Calculated properties

Al-doped rutile TiO2 with 2 Al replacing Ti and 1 O vacancy per 8 formula units, epitaxial (001) film at a biaxial strain of -2%, most stable of the arrangements tested, Cm phase / DFT-PBEsol (remark: not checked against measurements) / lowest optical phonon frequency at q = 0 (23-atom cell, no non-analytic correction): 84 cm-1 / maximum optical phonon frequency at Γ (23-atom cell, LO–TO splitting neglected): 864 cm-1
perovskite PbHfO3, stress-free, space group R3c / DFT-PBEsol (remark: not checked against measurements) / lowest optical phonon frequency at q = 0 (20-atom cell, no non-analytic correction): 43 cm-1 / maximum optical phonon frequency at Γ (20-atom cell, LO–TO splitting neglected): 802 cm-1